According to rev-vdW-DF2//r2SCAN+rVV10, the reaction Zr(tfac)3* + F* → Zr vacancy + ZrF(tfac)3(g) (tfac = trifluoroacetylacetonate) at a top Zr atom (originally bonded to 6 F; already out on the surface, 6.4 Å from its lattice site) on F-covered monoclinic ZrO2(-111), 18.0 F atoms/nm² (rebuilt surface, 1.33 nm² simulation cell) (remark: not checked against measurements; crowded by its periodic images; includes a rearrangement of the surface; the surface has many rebuilt forms, and lower ones may exist; the surface is metastable, as it has a lower form) has an energy cost of releasing the etch product from the surface into the gas phase of 2.78 eV.